DFT results

Calculations on AgAu2In (space group P4/mmm) with SevenNet-0 (machine-learned potential) (remark: doubtful: the cell and its end members may not have kept one structure) yield an Ag₃In–Au₃In mixing energy (Pm-3m endmembers as reference) of -37.15 meV atom⁻¹.

With r²SCAN+D4, we obtain for BaCu2O2 (space group I41/amd) a low-frequency dielectric constant of 14.6.

With LDA, we obtain for Ga5As2Sb3 (space group Imm2) an E_form of -0.20 eV/atom.

With MACE-MPA-0 (machine-learned potential), we obtain for Hf3TiMo2Pt2 (space group I4mm) a bulk modulus B0 of 163 GPa.

With PET-OMat-S (machine-learned potential), we obtain for orthorhombic YCoAl₂ (space group Cmcm) (uniaxial strain ∥ [100]: +1.5%) (remark: without LO-TO splitting) a maximum zone-center phonon frequency (no LO-TO splitting) of 336 1/cm.

With HSE06, we obtain for triclinic ordered In₀.₅GaAl₀.₅O₃ (space group P1) a computed electronic band gap of 4.16 eV.

Calculations on orthorhombic Al₂SiO₅ (space group Cmcm) with r2SCAN yield a D_calc of 3.656 g/cc, an average nearest-neighbour interatomic distance of 1.774 Å, a lattice parameter along the a axis of 3.530 Å, a b-axis length of 9.182 Å, a lattice parameter c of 9.083 Å and a mean bond length between the Si site and its 6 nearest neighbours of 1.799 Å. Experiment gives Al2SiO5 (andalusite, Pnnm) a density of 3.18 g/cm³ (printed as specific gravity).

With WC, we obtain for trigonal LiZrSe₂ (space group P-3m1) (uniaxial strain ∥ [0001]: -0.75%) an electronic density of states near the Fermi level (within about 0.2 eV) of 0.418 states/eV per atom and a ⟨vF⟩ of 5.046 10⁵ m/s.

Calculations on cubic ScPdNi₄ (space group F-43m) with PBEsol yield a bulk modulus B0 of 189 GPa.

With SG4, we obtain for orthorhombic LaTaO₄ (space group Cmc2₁) a computed lowest direct band-gap energy E_dir of 3.427 eV.

With r2SCAN, we obtain for rhombohedral ordered Cd₀.₂₅Hg₀.₇₅S₀.₇₅Se₀.₂₅ (space group R3m) a lowest zone-centre optic mode frequency (negative when imaginary) of 17.37 1/cm.

Calculations on tetragonal BaNiSn₃ (space group I4mm) (under biaxial strain of +2% in the (001) plane, other dimensions fixed) with r2SCAN yield a computed electronic band gap of 0.00 eV.

With r2SCAN, we obtain for orthorhombic ordered Ta₀.₂₅Nb₀.₇₅N (space group Cmm2) an E_form of -1.34 eV/atom.

Calculations on monoclinic LiH₃O₂ (space group C2/m) with r²SCAN+D3(BJ) yield an E_form of -1.39 eV/atom. In the lab, LiH3O2 (C2/m) shows a formation enthalpy of -188.77 kcal/mol (single crystal, 298 K).

With r²SCAN+D3(BJ), we obtain for hexagonal LiSr₂CuAs₂ (space group P-6m2) a computed electronic band gap of 0.86 eV.

Calculations on Cu2As (space group Fm-3m) with PBEsol (remark: without LO-TO splitting) yield a maximum zone-center phonon frequency (no LO-TO splitting) of 210 1/cm.

With OFR2, we obtain for monoclinic ScMo₅ (space group C2/m) an electronic density of states near the Fermi level (within about 0.2 eV) of 0.682 states/eV per atom.

Calculations on tetragonal Zr₂ZnIn (space group I4/mmm) with HSE06 yield a volume per atom of 20.3 A^3/atom.

With PET-OMat-S (machine-learned potential), we obtain for orthorhombic ordered Ga₀.₅Al₀.₅Sb₀.₇₅As₀.₂₅ (space group Pmm2) an elastic Debye temperature θD of 278.2 K.

With PBEsol, we obtain for CdGeP2 (space group P-4m2) (remark: without LO-TO splitting) a maximum zone-center phonon frequency (no LO-TO splitting) of 360 1/cm.

Calculations on cubic ordered Ta₀.₅Nb₀.₅V₂ (space group F-43m) with rVV10 yield an electronic density of states near the Fermi level (within about 0.2 eV) of 1.646 states/eV per atom.

With HISS+SOC, we obtain for hexagonal Sb₂Te (space group P-3m1) (under biaxial strain of +3% in the (0001) plane, other dimensions fixed) (remark: doubtful) a computed electronic band gap of 0.30 eV.

Calculations on orthorhombic Nb₂CSi (space group Pmn2₁) with PBEsol (remark: without LO-TO splitting) yield a maximum zone-center phonon frequency (no LO-TO splitting) of 702 1/cm.

With PBEsol, we obtain for tetragonal Mg₂PbSiSb₄ (space group I-4) a volume per atom of 32.8 A^3/atom.

With r2SCAN, we obtain for Li2CaPbBr6 (space group R3) an E_form of -1.80 eV/atom.

Calculations on monoclinic Cs₂ThAu₂Te₄ (space group C2/m) with r2SCAN yield a lowest zone-centre optic mode frequency (negative when imaginary) of 19.46 1/cm.

With r2SCAN, we obtain for rhombohedral ordered Cd₀.₅Zn₀.₅S (space group R3m) (uniaxial strain ∥ [0001]: -1.6%) a computed electronic band gap of 1.88 eV.

With PET-OMat-S (machine-learned potential), we obtain for Fe6Co4MnNi (space group C2/m) (remark: without LO-TO splitting) a maximum zone-center phonon frequency (no LO-TO splitting) of 298 1/cm.

With r2SCAN, we obtain for tetragonal Ag₂ScInS₄ (space group I-4) (applied [001]–[100] shear of +2.4%) a strain energy Es of 0.696 meV atom⁻¹ and a shear stress σs of 0.382 GPa.

With r2SCAN, we obtain for tetragonal TaNbPdNi (space group P4mm) a ρph(300 K) in the ab plane of 17.63 μΩ·cm, a ρph(300 K) along c of 24.26 μΩ·cm, a λ of 0.374 and an electronic mean free path ℓ at 300 K of 7.787 nm.

Calculations on tetragonal HfPdCuGe₂ (space group I-4m2) with r2SCAN yield a volume per atom of 15.9 A^3/atom.

Calculations on monoclinic In₄NSb₂As (space group Pm) with GAM yield an electronic density of states near the Fermi level (within about 0.4 eV) of 0.148 states/eV per atom and an In₄NSb₃–In₄NAs₃ mixing energy (Pmm2 endmembers as reference) of 3.107 meV atom⁻¹.